Simulation summary

| Formula | Space group | System | Functional | Remark | Result |
|---|---|---|---|---|---|
| reaction AlH3(N(CH3)3)* → AlH3* + N(CH3)3* on Al-terminated θ-CuAl2(001) precovered with 21.9 Cu per nm² | - | lateral cell area: 1.46 nm² | RPBE//rev-vdW-DF2 | the surface itself rearranges; the layer rearranges into a lower form than its reference; an adsorbed state may be short-lived; it may split as it lands; the layer has a lower arrangement that the search missed; counts from the reactant's rearranged layer; the layer is metastable | E_TS − E_IS, with the adsorbed reactant as initial state 0.76 eV |
| cyclo[CH2CH2CH2CH2CH2]* → cyclo[CH2CH2CH2CH2CH]* + H* on Rh(100) | - | - | RPBE//rev-vdW-DF2 | the reactant is unbound in this method, so this means little | E_TS − E_IS, with the adsorbed reactant as initial state 0.68 eV |
| thermally driven ALD of NiAl on (100)-oriented, Al-terminated NiAl with Ni(CO)4 pulsed first, Al(N(CH3)2)3 second and H2 third | - | doses: 10 Pa for 2 s then 100 Pa for 10 s then 100 Pa for 10 s, with 5 s purges | a mean-field microkinetic model on optB88-vdW//rev-vdW-DF2 (worse than guessing on published processes) | this model missed its lab check; growth from the precursor alone may be false; the model has no sink for the precursor's carbon, so any that stays limits growth; saturation is unsure, as dense layers rebuild the surface; unlimited, CVD-like growth from an endless supply of gas, off the film's composition, with solid C favoured; the precursor alone deposits more if its residues can form a compound | net Al gain per ALD cycle at a substrate temperature of 300 °C 0.82 atoms/nm²; net Ni gain per ALD cycle at a substrate temperature of 300 °C 0.54 atoms/nm² |
| PtS2/Ga2Te3 heterobilayer with polar α-In2Se3-type Ga2Te3 | - | 2×2 on √3×√3R30° cells, polar layer strained, change on switching the dipole from away from PtS2 to toward it | HSE06-D3(BJ) on r2SCAN+rVV10 geometries | not checked against measurements | ΔE 1.28 meV Å⁻²; change in electrostatic potential difference (top vacuum minus bottom vacuum) 1.793 V |
| baddeleyite (zirconium(IV) oxide) | - | complex of a substitutional Ca impurity at the Zr site and a substitutional Cl impurity at the O site (Ca(Zr)–Cl(O)), charge -2, spin 1/2, on the O site with 3 Zr at a mean 2.09 Å, about C1 symmetry, nucleus: Zr with 7 O at 2.06 to 2.29 Å, 5.56 Å from the atom with the most spin | DD-PBE0 on HSE06 geometries | not checked against measurements | ⁹¹Zr quadrupole coupling constant C_Q -25.7 MHz |
| V2AlC | P63/mmc | Nb migration by the interstitial mechanism | r²SCAN | - | Nb magnetic moment at the saddle point 0 μB; relaxation volume ΔV_rel at the transition state 22.3 Å^3; closest Nb-Al contact in the saddle-point configuration 2.42 Å; closest Nb-V contact in the saddle-point configuration 2.46 Å |
| formation of SiH3SiH2SiH2* and H* from Si3H8* on the Co/Si-terminated CoSi(100) slab with PF3 preadsorbed at a surface density of 4.3 nm⁻² | - | lateral cell area: 1.17 nm² | rev-vdW-DF2 | - | silicon-hydrogen distance in the activated complex (bond being broken) 2.26 Å; ν_imag of the transition state (magnitude, slab frozen) 370 cm-1; net charge on the adsorbate at the saddle point (Bader partitioning) 0.08 e; change in forward activation energy on including zero-point energy -0.05 eV |
| In-Ga-Zn oxide (amorphous, 1:1:2 metal atomic ratio) | - | O atom (bonded to 1 In, 1 Ga and 1 Zn; 3.40 Å from the defect) at an O vacancy (charge +2; the missing O was bonded to 2 In, 1 Ga and 1 Zn; nearest metals In at 2.3 Å, Zn at 2.5 Å, Ga at 2.8 Å, In at 2.8 Å and Ga at 3.0 Å) | r²SCAN | such values missed their lab check; a learned potential made the glass | C_Q(¹⁷O) 5.81 MHz; η (EFG) 0.23 |
| wurtzite aluminium nitride | - | complex of a substitutional Be impurity at the Al site and a substitutional Sc impurity at the Al site (Be(Al)–Sc(Al)), charge 0, spin 1/2, about C1 symmetry, nucleus: Sc with 4 N at 2.04 to 2.08 Å, part of the defect, 3.78 Å from the atom with the most spin | HSE06 | not checked against measurements | scandium-45 quadrupole coupling constant (QCC) -11.0 MHz; quadrupole asymmetry parameter 0.81 |
| neighbouring pair of C_Se substitutions in the same Se sublayer of a free-standing 2H-WSe2 monolayer | - | - | HSE06 | such values missed their lab check | (2-/-) charge transition level above the VBM 2.25 eV; (2-/-) charge transition level below the CBM -0.18 eV; absolute (-1/-2) transition level (vacuum level = 0) -3.22 eV |
| H adatom on O-precovered, Si-terminated Mo3Si(110) (5.9 O/nm²) | - | lateral cell area: 1.35 nm² | r2SCAN+rVV10//rev-vdW-DF2 | the same calculation in rev-vdW-DF2 missed its lab check on clean surfaces | ΔE_f (vs. H2(g)) -0.09 eV; adsorption energy penalty vs. the clean surface (positive = weaker binding) 0.05 eV |
| (111) face of bare iridium | - | ordered monolayer of the phosphonic acid C18H39O3P (R-PO(OH)2 → RPO3H* + ½ H2, R = octadecyl), surface density 3.93 molecules per nm², 1 in each cell | rev-vdW-DF2 | - | N_gauche in the tails 0 per cell; mean number of adsorbate–substrate bonds 2 per molecule; average adsorbate–substrate bond length d(O–Ir) 2.17 Å |
| the product complex of the gas-phase protolysis YCp3 + HCl → YCp2Cl + CpH | - | singlet | ωB97X-D3(BJ) | - | entropy relative to the separated reactants at 298 K and 1 bar -111.6 J/(mol K); Hirshfeld partial charge summed over the first reactant's atoms 0.29 e |
| HF/H3O⁺ etching step that cleaves the Si-H bond of SiF3-H in aqueous solution | - | 3 more waters included explicitly, 1 mol dm⁻³ etchant with its components already associated, proceeds associatively | DLPNO-CCSD(T)/CBS//B3LYP-D4 plus ωB97M-V/SMD solvation | this method missed its lab check; the change with temperature is unreliable | log10(k_Eyring/s⁻¹) per bond at 80 °C with 1 mol/L pre-associated etchant -0.7 |
| zircon-type ZrSiO4 | - | complex of a substitutional P impurity at the Si site and an O-site vacancy (P(Si)–V(O)), charge 0, spin 1/2, about Cs symmetry, nucleus: O with 1 Si at 1.63 Å and 2 Zr at 2.16 to 2.19 Å, 2.16 Å from the atom with the most spin | r2SCAN on HSE06 geometries | - | ¹⁷O NQCC -2.82 MHz; ∫(ρ↑ − ρ↓) dV over the atom's Voronoi cell 0.058 electrons |
| alpha-Al2O3 | R-3c | Cl on O's site next to Si on Al's site, charge -1, spin 1/2, about C1 symmetry, nucleus: O with 4 Al at 1.87 to 1.98 Å, 2.72 Å from the atom with the most spin | HSE06 | - | ¹⁷O HFC principal value A_ii (lowest in magnitude) -20.4 MHz; oxygen-17 hyperfine interaction tensor eigenvalue with the middle absolute value -20.5 MHz; ¹⁷O A-tensor eigenvalue of largest magnitude -29.4 MHz; A_iso^core(¹⁷O) 1.97 MHz |
| amorphous Ga-Zn oxide (Ga:Zn = 1:2) | - | Zn atom (bonded to 4 O; 3.97 Å from the defect) at an O vacancy holding two H (charge +2; as one H on metal and a hydroxyl; the missing O was bonded to 4 Zn; nearest metals Zn at 1.8 Å, Zn at 1.9 Å, Zn at 2.1 Å, Zn at 2.4 Å and Zn at 3.4 Å) | LAK on r2SCAN geometries | such values missed their lab check; a learned potential made the glass | nuclear quadrupole coupling constant C_Q of ⁶⁷Zn 35.8 MHz |
| the aqueous oxidation of the Si-Si bond of Si(OH)F-Si on an edge of a ten-atom cage cut from silicon and capped with H, as on a (100) face (a cluster model of silicon) by H2SO5 | - | 3 further explicit waters, etchant at 1 mol/L, its parts already together, multistep oxidation | r2SCAN-D4/SMD//B3LYP-D4 | this method missed its lab check; the change with temperature is unreliable; a lower path may exist | log10(k_Eyring/s⁻¹) per bond at 80 °C with 1 mol/L pre-associated etchant 3.1; log10(k_Eyring/s⁻¹) per bond at 130 °C with 1 mol/L pre-associated etchant 3.0 |
| free-standing (101) slab of tetragonal (P42/nmc) ZrO2 with 6 cation layers | - | hkl with respect to a = 3.6 Å, b = 3.6 Å, c = 5.2 Å, bare surfaces, 1 Hf on Zr sites per 45 Å² supercell, dopants in the first cation layer | r2SCAN on r2SCAN+rVV10 geometries | the same calculation in r2SCAN+rVV10 missed its lab check | segregation energy from the film's middle (negative if favorable) 0.104 eV per Hf |
| the gas-phase ligand exchange Mo(CH3)2F4 + Al(CH3)3 → Mo(CH3)3F3 + Al(CH3)2F | - | - | ωB97M-V//ωB97X-D3(BJ) | not checked against measurements | ΔH of reaction at 298 K -72.4 kJ mol⁻¹; free enthalpy of reaction Δ_rG at 100 °C and 1 bar -73.8 kJ mol⁻¹; free enthalpy of reaction Δ_rG at 200 °C and 1 bar -74.6 kJ mol⁻¹; free enthalpy of reaction Δ_rG at 300 °C and 1 bar -75.4 kJ mol⁻¹; free enthalpy of reaction Δ_rG at 400 °C and 1 bar -76.2 kJ mol⁻¹ |
| MgAl2O4 spinel | Fd-3m | interstitial K, in the growth that favours it most, with chemical potentials relative to the elements of -0.03 eV for K | r2SCAN with HSE06 band edges | a lower state may be missing; not checked against measurements | charge-state +1 formation energy (E_F at the VB maximum) 2.09 eV; defect formation enthalpy with the Fermi energy at midgap 5.68 eV |
| TiN | Fm-3m | free-standing 1.06 nm thick (100) film, 5 atomic layers, with 5.6 O atoms/nm² adsorbed in an ordered layer on the top face | r²SCAN | partly reconstructed from the ideal cut | optimized spacing between layers 1 and 2, counted from the top surface 2.222 Å; optimized spacing between layers 2 and 3, counted from the top surface 2.146 Å; optimized spacing between layers 3 and 4, counted from the top surface 2.136 Å |
| amorphous Zr2Al2O7 with one added W atom | - | charge q = 0, average of all cells | r2SCAN+rVV10 on r2SCAN geometries | not checked against measurements; a learned potential made the glass; an electronic state is unsure; a lower path may be missing | diffusion barrier for 10 Å of travel starting at the global-minimum site 3.79 eV |
| the reaction Ru(C6H6)(chd)(g) + 3 [AlH(CH3)2]2(g) → RuAl6(s) + 2 C6H6(g) + H2(g) + 6 CH3(g) + 6 CH4(g) | - | chd: 1,3-cyclohexadiene | optB88-vdW//rev-vdW-DF2 | this method missed its lab check, putting depositions too far uphill | reaction energy (electronic) 6.00 eV; ΔG at 200 °C with each gas at 1 bar -0.89 eV; ΔG at 300 °C with each gas at 1 bar -2.23 eV; ΔG at 400 °C with each gas at 1 bar -3.55 eV |